First-principles data

Hf3N (space group R-3c)
functional: hybrid DFT (HSE06)
remark: doubtful: it includes the strain energy of another functional's geometry
E_f: -0.98 eV per atom

CsO3Br (space group R3m)
functional: DFT (LDA)
remark: doubtful: it includes the strain energy of another functional's geometry
E_f: -1.00 eV per atom
measured: formation enthalpy = -89.82 kcal/mol, or -0.779 eV/atom (298 K)

AgPt3Cu2Al10 (space group Amm2)
functional: DFT (PBEsol)
E_f: -0.35 eV per atom

ScZr2Bi (space group Cmcm)
functional: DFT (PBEsol)
E_f: -0.44 eV per atom

Mn2Co2SiGe (space group P-6m2)
functional: MACE-MPA-0 (machine-learned potential)
E_f: -0.33 eV per atom

Mg2CdSe3 (space group Cc)
functional: DFT (r2SCAN)
E_f: -1.23 eV per atom

Ta4Pt5 (space group I4/mmm)
functional: DFT (r2SCAN)
E_f: -0.55 eV per atom

NbVO4 (space group Cmcm)
functional: optB88-vdW
remark: doubtful: it includes the strain energy of another functional's geometry
E_f: -2.68 eV per atom

CsCdInP2 (space group C2/m)
functional: r2SCAN+SOC
E_f: -0.41 eV per atom

Cd2I3Br (space group Pm)
functional: rVV10
remark: doubtful: it relaxed to a cell whose proportions differ from the given one's by over 8%
E_f: -0.96 eV per atom

Mg2SnGe2O8 (space group C2/m)
functional: DFT (PBEsol)
E_f: -2.05 eV per atom

AlIn2Ga3PAs5 (space group R3)
functional: DFT (PBEsol)
E_f: -0.27 eV per atom

LiSbS (space group P2_1/m)
functional: DFT (PBEsol)
E_f: -0.74 eV per atom

Ti3VCo4 (space group P4/mmm)
functional: DFT (r2SCAN)
E_f: -0.36 eV per atom

PdNi2Si4 (space group R-3m)
functional: hybrid DFT (HSE06)
remark: doubtful: it includes the strain energy of another functional's geometry
E_f: -0.46 eV per atom

Zr3TaTe8 (space group R-3m)
functional: r2SCAN+D3(BJ)
E_f: -0.87 eV per atom

Co2Pt3 (space group I4/mmm)
functional: MACE-MPA-0 (machine-learned potential)
E_f: -0.09 eV per atom

Ca2Pd4AgSb3 (space group P-4m2)
functional: MACE-MPA-0 (machine-learned potential)
E_f: -0.67 eV per atom

Sc8As3PSb4 (space group I4/mmm)
functional: r2SCAN+SOC
E_f: -1.31 eV per atom

Ba3Sr3Ir3AlGa2 (space group Cm)
functional: DFT (PBEsol)
E_f: -0.39 eV per atom

Ti5Mn3In (space group Imm2)
functional: BEEF-vdW
remark: doubtful: it includes the strain energy of another functional's geometry
E_f: -0.12 eV per atom

Zr2Ta2WC5 (space group C2/m)
functional: PET-MAD-S 1.6 (machine-learned potential)
E_f: -0.70 eV per atom

Pb8Se3Te4S (space group Pm)
functional: DFT (LDA)
remark: doubtful: it includes the strain energy of another functional's geometry
E_f: -0.39 eV per atom

Sn6Se11S (space group Cm)
functional: MACE-MPA-0+D3(BJ) (machine-learned potential)
E_f: -0.42 eV per atom